Simulation summary

formula	space group	functional	result
BaAu2Zn	R-3m	r²SCAN	450 nm reflectance 53 %; 550 nm reflectance 59 %; 633 nm reflectance 61 %; 650 nm reflectance 61 %
SrMg8Pd4	I4/mmm	r²SCAN	g(EF) 0.40 per eV per atom
RhIrIn4	P4/mmm	r²SCAN	average volume of rhodium atoms by Bader partitioning 19.7 Å³; average volume of iridium atoms by Bader partitioning 23.0 Å³; average volume of indium atoms by Bader partitioning 21.2 Å³
Rh4Zn3Si	R-3m	r²SCAN	C11 338 GPa; C12 159 GPa; C13 137 GPa; C33 371 GPa; C44 87.1 GPa; C14 -11.0 GPa
K2UO2S2	C2/m	r²SCAN	U–O nearest-neighbor distance 1.83 Å; U–S nearest-neighbor distance 2.72 Å; K–O nearest-neighbor distance 2.75 Å
LaTiO3Br	C2/m	r²SCAN	principal component of the electric field gradient at the lanthanum site -14.7 ×10²¹ V/m²; asymmetry parameter of the electric field gradient at La 0.10; abs(CQ) for La 73.1 MHz; highest-frequency La NQR line 15.7 MHz; principal component of the electric field gradient at the titanium site 6.07 ×10²¹ V/m²; asymmetry parameter of the electric field gradient at Ti 0.24
ZrZn	Pnma	r²SCAN	average volume of zirconium atoms by Bader partitioning 17.3 Å³; average volume of zinc atoms by Bader partitioning 20.0 Å³
RbCu(BF4)2	R-3	r²SCAN	effective mass of conduction electrons within the a–b plane 0.71 m_0; conduction-band effective mass along c 0.78 m_0